Computed values

formula, system, method, remark, result
"HfO2 + 3.12 at.% Be (cation basis), orthorhombic Pbca, antipolar, with 1.56% of O sites empty to balance the dopant charge", "zero pressure, one Hf31BeO63 SQS", PBEsol, not checked against measurements, relative energy (polar Pca2_1 phase = 0) -10.3 meV per formula unit
Si28B24N54C8H10 model of amorphous SiBCN with 8 at.% hydrogen, "one N2 molecule, site of lowest insertion energy in one supercell, nearest atom of the unperturbed glass 3.09 Å from its center, tightest contact N–H 2.66 Å, thermal motion neglected", r2SCAN+rVV10, "the glass is a bond-switching model; bonds of the glass change; for the intact gas, which may also react with the glass; counted from a lower form of the glass", harmonic vibrational frequency of the guest's highest mode with the glass atoms frozen 2480 cm^-1; 2nd highest harmonic vibrational wavenumber of the guest in the rigid glass 180 cm^-1; 3rd highest guest harmonic frequency in the frozen-host approximation 140 cm^-1; harmonic vibrational frequency of the guest's 4th highest mode with the glass atoms frozen 100 cm^-1; harmonic vibrational frequency of the guest's 5th highest mode with the glass atoms frozen 70 cm^-1
gas-phase oxidative addition CoCp(CO) + CH3CH2I → Co(C2H5)CpI(CO), -, ωB97X-D3(BJ), -, q_Hirshfeld(Co) in the first reactant 0.15 e; internuclear distance of the reacting C–I bond in the second reactant 2.13 Å; Mayer bond order (MBO) of the reactive C–I bond in the second reactant 1.03; second reactant's Hirshfeld charge on the reaction-site carbon atom -0.08 e
α-quartz SiO2, "defect pair of C substituting for Si and C substituting for O, charge state +1, total spin 1/2, approximate point group C1", HSE06, -, net unpaired spin on all carbon atoms combined 0.68 electrons; net unpaired spin on all oxygen atoms combined 0.30 electrons; net unpaired spin on all silicon atoms combined 0.02 electrons
hydroxylated m-ZrO2(-111) with 4.5 × 10¹⁴ bridging OH/cm², "tetrakis(dimethylamido)zirconium adsorbed on a full inhibitor layer of bis(dimethylamino)dimethylsilane (bound by SiMe2(NMe2)2 + H* → SiC4H12N* + C2H7N; 2.3 per nm²), 10 Pa gas pressure, 1.33 nm² cell", transition-state theory on rev-vdW-DF2//r2SCAN+rVV10, not checked against measurements; the reference layer relaxed to a lower form; with estimated vibrations, "lg θeq for molecular adsorption at 250 °C, with no reactions considered -10.7"
organosilica glass (SiCOH) with Si:CH3 = 3:2 (model composition Si27C18O45H54), "one Xe atom, site of lowest insertion energy in one supercell, nearest atom of the unperturbed glass 2.63 Å from its center, tightest contact Xe–H 2.97 Å, thermal motion neglected", r2SCAN+rVV10, the glass is a bond-switching model, net atomic charge on Xe (Bader) 0.03 e; maximum displacement d_max of any glass atom 0.57 Å; host strain energy 0.10 eV
non-polar orthorhombic (Pbcn) Hf0.5Zr0.5O2, "clamped to the polar phase's (001) plane at -3% biaxial strain, in its own lowest orientation, one quasi-random Hf16Zr16O64 cell", LDA, not checked against measurements, ΔE relative to the polar Pca2_1 film 78.0 meV per formula unit
N(CH3)2-covered Si-terminated PtSi(011) (cell axes b < a < c), surface cell area 1.58 nm², rev-vdW-DF2, -, work function Φ at 3.2 nm⁻² 3.81 eV; average Bader charge per adsorbate at a coverage of 3.2 nm⁻² -0.72 e; work function Φ at 3.8 nm⁻² 3.67 eV; average Bader charge per adsorbate at a coverage of 3.8 nm⁻² -0.73 e; work function Φ at 4.4 nm⁻² 3.59 eV; average Bader charge per adsorbate at a coverage of 4.4 nm⁻² -0.73 e